DFT results

| Crystal | System | Functional | Remark | Result |
|---|---|---|---|---|
| non-crystalline InGaZnO4 formed by cooling at 3 kelvin per picosecond | O atom (bonded to 2 Ga and 2 Zn at 1.87 to 2.07 Å), pristine, quenched model 4 | r2SCAN with semicore states | such values missed their lab check; a learned potential made the glass | C_Q(¹⁷O) 2.94 MHz |
| amorphous In2O3 | O atom (bonded to 4 In; 2.89 Å from the defect) at an O vacancy holding one H (charge +1; as H on metal; the missing O was bonded to 3 In; nearest metals In at 1.6 Å, In at 2.2 Å, In at 2.4 Å, In at 3.1 Å and In at 3.8 Å) | LAK on r2SCAN geometries | such values missed their lab check; a learned potential made the glass; includes a lasting rearrangement of the glass | C_Q(¹⁷O) -1.86 MHz |
| amorphous In-Ga-Zn oxide (In:Ga:Zn = 2:1:2) | O atom (bonded to 2 In and 1 Zn; 2.39 Å from the defect) at interstitial H (charge -1; as H on metal; nearest metals Zn at 1.7 Å, In at 1.8 Å, In at 2.4 Å, In at 3.1 Å and Zn at 3.6 Å) | HSE06 on r2SCAN geometries | such values missed their lab check; a learned potential made the glass; usually not the lowest form at this charge | C_Q(¹⁷O) 4.38 MHz |
| a-InGaZnO (In:Ga:Zn = 2:1:3) | O atom (bonded to 2 In and 1 Zn; 3.01 Å from the defect) at an O vacancy holding one H (charge +1; as H on metal; the missing O was bonded to 2 In and 1 Zn; nearest metals Zn at 1.8 Å, In at 2.0 Å, In at 2.3 Å, In at 3.3 Å and Zn at 3.5 Å) | HSE06 on r2SCAN geometries | such values missed their lab check; a learned potential made the glass | C_Q(¹⁷O) 5.49 MHz |
| amorphous ternary oxide containing indium and gallium in a mole ratio of 3 to 1 | O atom (bonded to 4 In at 2.11 to 2.29 Å), pristine, quenched model 3 | r²SCAN | such values missed their lab check; a learned potential made the glass; the sign means little, as η is near 1 | C_Q(¹⁷O) 1.15 MHz; asymmetry parameter of the nuclear quadrupole interaction 0.95 |
| amorphous ternary oxide containing indium and zinc in a mole ratio of 1 to 1 | O atom (bonded to 1 In and 3 Zn; 3.02 Å from the defect) at interstitial H (charge -1; as a hydroxyl; nearest metals Zn at 2.5 Å, Zn at 2.5 Å, Zn at 2.6 Å, In at 2.6 Å and In at 2.6 Å) | r²SCAN | such values missed their lab check; a learned potential made the glass; metals trap two of the electrons, and in HSE06 such forms are almost never as stable as charge +1 | C_Q(¹⁷O) -1.68 MHz; asymmetry parameter of the nuclear quadrupole interaction 0.59 |
| amorphous In-Ga-Zn oxide (In:Ga:Zn = 4:2:3) | O atom (bonded to 1 In, 1 Ga and 1 Zn at 1.79 to 2.03 Å), defect-free, quenched sample 6 | LAK on r2SCAN geometries | such values missed their lab check; a learned potential made the glass | C_Q(¹⁷O) 5.34 MHz |
| a-InGaZnO (In:Ga:Zn = 1:1:2) | O atom (bonded to 1 In, 1 Ga and 1 Zn at 1.82 to 2.19 Å), pristine, quenched model 5 | LAK on r2SCAN geometries | such values missed their lab check; a learned potential made the glass | C_Q(¹⁷O) 4.37 MHz |
| a-InGaZnO (In:Ga:Zn = 2:3:1) | O atom (of a hydroxyl; neighbours Ga at 2.01 Å (which has 5 O), Ga at 2.10 Å (5 O), Ga at 2.17 Å (5 O); H at 0.969 Å; 0.97 Å from the defect) at an O vacancy holding two H (charge +2; as one H on metal and a hydroxyl; the missing O was bonded to 1 In and 2 Ga; nearest metals Ga at 2.0 Å, In at 2.0 Å, Ga at 2.5 Å, Zn at 3.5 Å and Ga at 3.5 Å) | r²SCAN | such values missed their lab check; a learned potential made the glass | C_Q(¹⁷O) -5.99 MHz; asymmetry parameter of the nuclear quadrupole interaction 0.44 |
| a-InGaZnO (In:Ga:Zn = 1:1:4) | O atom (bonded to 1 Ga and 2 Zn; to 1 In, 1 Ga and 2 Zn without the defect; 3.12 Å from the defect) at an O vacancy holding one H (charge +1; as H on metal; the missing O was bonded to 4 Zn; nearest metals Zn at 2.1 Å, Zn at 2.3 Å, Zn at 2.4 Å, Zn at 2.6 Å and Zn at 3.3 Å) | LAK on r2SCAN geometries | such values missed their lab check; a learned potential made the glass; includes a lasting rearrangement of the glass | C_Q(¹⁷O) 3.85 MHz |
| amorphous In-Ga oxide (In:Ga = 1:1) | O atom (bonded to 1 In and 2 Ga; 3.62 Å from the defect) at interstitial H (charge -1; as a hydroxyl; nearest metals In at 2.6 Å, In at 2.7 Å, Ga at 2.8 Å, In at 2.8 Å and In at 3.0 Å) | HSE06 on r2SCAN geometries | such values missed their lab check; a learned potential made the glass; the structure isn't a minimum in HSE06; metals trap two of the electrons, and in HSE06 such forms are almost never as stable as charge +1; includes a lasting rearrangement of the glass | C_Q(¹⁷O) 5.51 MHz |
| amorphous In-Zn oxide (In:Zn = 1:3) | O atom (neighbours Zn at 1.94 Å (which has 4 O), In at 2.03 Å (5 O), Zn at 2.06 Å (4 O), Zn at 2.09 Å (6 O); 2.53 Å from the defect) at interstitial H (charge -1; as H on metal; nearest metals Zn at 1.7 Å, Zn at 1.7 Å, Zn at 2.9 Å, In at 2.9 Å and Zn at 3.1 Å) | LAK on r2SCAN geometries | such values missed their lab check; a learned potential made the glass; usually not the lowest form at this charge | C_Q(¹⁷O) -2.91 MHz; asymmetry parameter of the nuclear quadrupole interaction 0.74 |
| a-InGaZnO (In:Ga:Zn = 4:1:1) | O atom (bonded to 3 In and 1 Ga at 2.07 to 2.22 Å), pristine, quenched model 2 | r2SCAN with semicore states | such values missed their lab check; a learned potential made the glass | C_Q(¹⁷O) -1.99 MHz |
| amorphous ternary oxide containing indium and gallium in a mole ratio of 1 to 5 | O atom (bonded to 2 In and 1 Ga; 3.40 Å from the defect) at an O vacancy holding one H (charge -1; as H on metal; the missing O was bonded to 1 In and 3 Ga; nearest metals Ga at 1.5 Å, Ga at 2.1 Å, Ga at 2.1 Å, In at 2.3 Å and In at 3.5 Å) | r²SCAN | such values missed their lab check; a learned potential made the glass; metals trap two of the electrons, and in HSE06 such forms are almost never as stable as charge +1 | C_Q(¹⁷O) 5.38 MHz; asymmetry parameter of the nuclear quadrupole interaction 0.68 |
| amorphous Ga2O3 | O atom (bonded to 3 Ga; 2.43 Å from the defect) at an O vacancy holding two H (charge +2; as one H on metal and a hydroxyl; the missing O was bonded to 3 Ga; nearest metals Ga at 1.8 Å, Ga at 1.9 Å, Ga at 2.4 Å, Ga at 3.1 Å and Ga at 3.5 Å) | r²SCAN | such values missed their lab check; a learned potential made the glass | C_Q(¹⁷O) 6.48 MHz; asymmetry parameter of the nuclear quadrupole interaction 0.36 |
| amorphous In-Zn oxide (In:Zn = 1:5) | O atom (neighbours Zn at 1.93 Å (which has 4 O), Zn at 1.95 Å (3 O), In at 2.01 Å (5 O); 2.89 Å from the defect) at an O vacancy holding one H (charge +1; as H on metal; the missing O was bonded to 4 Zn; nearest metals Zn at 1.8 Å, Zn at 1.8 Å, Zn at 2.4 Å, Zn at 2.9 Å and Zn at 3.1 Å) | HSE06 on r2SCAN geometries | such values missed their lab check; a learned potential made the glass; the sign means little, as η is near 1 | C_Q(¹⁷O) 4.33 MHz; asymmetry parameter of the nuclear quadrupole interaction 0.92 |
| amorphous Ga-Zn oxide (Ga:Zn = 1:5) | O atom (bonded to 4 Zn at 1.84 to 2.08 Å), defect-free, quenched sample 2 | LAK on r2SCAN geometries | such values missed their lab check; a learned potential made the glass | C_Q(¹⁷O) 1.33 MHz |
| a-InGaZnO (In:Ga:Zn = 1:3:2) | O atom (bonded to 2 Ga and 1 Zn; 2.33 Å from the defect) at interstitial H (charge -1; as H on metal; nearest metals Ga at 1.5 Å, Zn at 2.6 Å, Ga at 3.0 Å, Ga at 3.0 Å and Ga at 3.1 Å) | LAK on r2SCAN geometries | such values missed their lab check; a learned potential made the glass; usually not the lowest form at this charge | C_Q(¹⁷O) 5.73 MHz |